Computed values

ZnGa2Se4 (P-42m)
functional: DFT-r2SCAN
mass density: 5.14 g/cc
formation energy with respect to competing phases: 9 meV/atom
atomization energy per atom: 3.23 eV per atom
experiment: ZnGa2Se4 (phase not stated): density 5.215 g/cm³ (X-ray diffraction)

cubic Bi₁₂GeO₂₀ (I23)
functional: DFT-r2SCAN
mass density: 9.10 g/cc
formation energy with respect to competing phases: -19 meV/atom
atomization energy per atom: 4.03 eV per atom
experiment: density 9230 kg/m³ (cubic, single crystal)

triclinic CsGeVS₅ (P1̄)
functional: DFT-r2SCAN
mass density: 3.18 g/cc
formation energy with respect to competing phases: 63 meV/atom
atomization energy per atom: 3.85 eV per atom

orthorhombic Y₃LaSb₄ (Cmmm)
functional: r2SCAN+rVV10
mass density: 6.00 g/cc
formation energy with respect to competing phases: 12 meV/atom
atomization energy per atom: 4.98 eV per atom
density of states at the Fermi level: 0.10 per eV per atom

trigonal Mg₆LaGe₂ (P3̄m1)
functional: DFT-r2SCAN
mass density: 3.57 g/cc
formation energy with respect to competing phases: 119 meV/atom
atomization energy per atom: 2.69 eV per atom
density of states at the Fermi level: 0.43 per eV per atom

tetragonal Al₈Ge (I4/mmm)
functional: revTPSS
mass density: 3.28 g/cc
density of states at the Fermi level: 0.40 per eV per atom

tetragonal HgPm₄Se₃ (I4/mmm)
functional: DFT-r2SCAN
mass density: 7.80 g/cc
formation energy with respect to competing phases: -2 meV/atom
density of states at the Fermi level: 0.34 per eV per atom

monoclinic Pb₃As₂O₈ (P2₁/c)
functional: DFT-r2SCAN
mass density: 7.46 g/cc
formation energy with respect to competing phases: -65 meV/atom
atomization energy per atom: 4.29 eV per atom
experiment: density 7.8 g/cm³

monoclinic OsBi₂₄Te₂₃Se₂₄ (Cm)
functional: r2SCAN+rVV10
mass density: 7.27 g/cc
formation energy with respect to competing phases: 107 meV/atom
atomization energy per atom: 2.89 eV per atom
density of states at the Fermi level: 0.17 per eV per atom

rock-salt LaSb (Fm3̄m)
functional: DFT-r2SCAN
mass density: 6.12 g/cc
formation energy with respect to competing phases: -291 meV/atom
atomization energy per atom: 4.77 eV per atom
density of states at the Fermi level: 0.06 per eV per atom
experiment: cohesive energy 913 kJ/mol (heats of formation)

TbRu3B2 (P6/mmm)
functional: DFT-r2SCAN
mass density: 10.24 g/cc
formation energy with respect to competing phases: 3 meV/atom
density of states at the Fermi level: 0.59 per eV per atom

Mg2CdSe3 (P63mc)
functional: r2SCAN+rVV10
mass density: 4.10 g/cc
atomization energy per atom: 3.39 eV per atom